First-principles data

Task: estimate the DFT (r2SCAN) result for Ti3GeN (Cmcm).
Answer: density of electronic states g(E) within roughly 0.4 eV on either side of the Fermi level 0.518 states/eV per atom

Q: What does RS-DDH give for SrCu₂O₂ (Fddd)?
A: The calculated widest gap in the density of states around E_F is 3.302 eV and the calculated energy of the lowest unoccupied state relative to the highest occupied state is 3.302 eV.
In experiments on SrCu2O2 (tetragonal, I41/amd), the band gap is 3.3 eV (direct).

Task: estimate the DFT (PBEsol) result for Ca3Ag2Ge4 (C2/m).
Answer: incompressibility 60 GPa

Task: estimate the BEEF-vdW result for WAlO4 (P21/c).
Answer: density of electronic states g(E) within roughly 0.4 eV on either side of the Fermi level 0.473 states/eV per atom

Task: estimate the PET-OMat-S (machine-learned potential) result for Te_S in Cu₂B₂SSe₃ (C2) (1 out of 4).
Answer: substitution energy E_sub 1.3 eV

Q: What does mBEEF give for Cd_Ga (site 4 of 6) in Ga₆N₃P₂As (Pm) (1 out of 12) (remark: doubtful: it includes the strain energy of another functional's geometry)?
A: The substitution energy E_sub is 1.9 eV.

Q: What does SevenNet-l3i5 (machine-learned potential) give for neutral V_Sc (site 2 of 2) in YSc₄In₃N₈ (P2/m) (32-atom cell, μ_i = μ_i(pure element))?
A: The formation energy is 6.9 eV.

Task: estimate the r2SCAN+SOC result for neutral Ta_Hf (site 1 of 3) in Hf₅TaRu₆ (Immm) (calculated in a cell of 24 atoms).
Answer: density of electronic states g(E) within roughly 0.4 eV on either side of the Fermi level 0.560 states/eV per atom

Q: What does r2SCAN+rVV10 give for Mn₃Al₂Si₃ (P1̄)?
A: The density of electronic states g(E) within roughly 0.4 eV on either side of the Fermi level is 0.378 states/eV per atom, the spin polarisation near the Fermi level is -73.27 % and the largest single-site spin moment (m_max) is 1.398 μ_B.

Task: estimate the DFT (r2SCAN) result for Pd₈Zn₃ (C2/m).
Answer: density of electronic states g(E) within roughly 0.4 eV on either side of the Fermi level 0.721 states/eV per atom

Task: estimate the DFT (r2SCAN) result for neutral Hᵢ in TaIr₂Ga (P4/mmm) (32-atom cell, μ_i = μ_i(pure element)).
Answer: formation energy 0.2 eV

Task: estimate the hybrid DFT (HSE06) result for the (10-10) surface of Hf2Zr7 (P-62m) (22.4 Å film).
Answer: workfunction 4.3 eV